Calculated properties

amorphous HfO2 with 6.7 OH per 100 Å² of surface, reaction [C4H9S]* + HfCpCl3 → Cl* + [C4H9S]Hf(C5H5)Cl2 (HfCpCl3 = trichloro(cyclopentadienyl)hafnium) at a full inhibitor layer of butanethiol (bound by BuSH + OH* → C4H9S* + H2O; 3.3 per nm²), lateral cell area 1.19 nm², under 10 Pa of gas by transition-state theory on r2SCAN+rVV10 (remark: not checked against measurements; from a constrained structure, not a true saddle; one patch of a glass that a learned potential made; the constraint may raise the top; the products lie above the transition state; with estimated vibrations) -> Arrhenius activation energy referenced to the adsorbed state at 250 °C 1.14 eV, log10 of the attempt frequency for reaction from the adsorbed state in s⁻¹ at 250 °C 13.1, log10 k_fwd (k_fwd in s⁻¹, adsorbed reactant) at 250 °C 2.1, log10 γ (γ = reaction probability per collision) at 250 °C -4.0